DFT-HSE06 run on Zn2I3Br (Cmc21) finished: magnetic moment per atom = 0.00 Bohr magnetons per atom
r2SCAN+U+rVV10 run on Ni2VRe2AsO14 (No. 163) finished: computed VBM–CBM gap = 1.42 eV